Calculations on InAl3N4 [Amm2] (+1.5% biaxial strain in the (001) plane) with HSE12 yield a computed smallest direct gap of 3.543 eV. With HSE06 hybrid DFT, we obtain for KClF2 [C2/m] a computed smallest direct gap of 5.470 eV. Calculations on Ag3PSe4 [P-43m] with HSE06 hybrid DFT (remark: doubtful) yield a computed smallest direct gap of 1.350 eV. With DFT-LDA, we obtain for calcite-type scandium orthoborate [R-3c] a computed smallest direct gap of 4.272 eV. Calculations on Sc2AlN3 [I4/mmm] with GGA-PBEsol (remark: doubtful: the gap is so narrow that the bands may be crossed or inverted) yield a computed smallest direct gap of 0.270 eV. Calculations on lithium nitrate [R-3c] with HSE06 hybrid DFT yield a computed smallest direct gap of 5.670 eV. Calculations on NaH2N [P-421m] ((001) in-plane biaxial strain of -1%) with r2SCAN+D3(BJ) yield a computed smallest direct gap of 3.272 eV. Calculations on BaCaBiH [P-6m2] with LAK yield a computed smallest direct gap of 0.657 eV. Calculations on Bi12SnO20 [I23] (-2.4% [111] uniaxial strain) with HSE06 hybrid DFT yield a computed smallest direct gap of 4.028 eV, an energy relative to the unstrained structure of 1.983 meV per atom and a uniaxial normal stress (compression negative) of -1.628 GPa. With HISS, we obtain for HfTiSe2Te2 [Pm] ((100) in-plane biaxial strain of +1%) (remark: doubtful) a computed smallest direct gap of 0.318 eV. With HSE06+D3, we obtain for HfW2O8 [P-3m1] (+1.6% biaxial strain in the (0001) plane) a computed smallest direct gap of 5.343 eV, an energy relative to the unstrained structure of 3.697 meV per atom and a mean in-plane stress σ∥ (positive = tensile) of 2.202 GPa. With HSE06 hybrid DFT, we obtain for GaAlN2 [R-3m] a computed smallest direct gap of 3.976 eV.